Calculations on the reaction O-H* + O-SiHMe2* → (O)2SiMe2* + H2 (later ligand exchange; following O-H* + SiH2Me2 → O-SiHMe2* + H2; the grafted Si is bonded to one O of the surface) on non-crystalline SiO$_2$ with 4.1 surface OH per nm² (A = 1.45 nm² per surface cell) with transition-state theory on r2SCAN+rVV10 (remark: this method missed its lab check on barriers; one patch of a glass that a learned potential made) yield a log10 of k in 1/s for the activated step at a temperature of 100 °C of -7.8, a log10 of k in 1/s for the activated step at a temperature of 200 °C of -3.8, a log10 of k in 1/s for the activated step at a temperature of 300 °C of -1.2 and a log10 of k in 1/s for the activated step at a temperature of 400 °C of 0.6.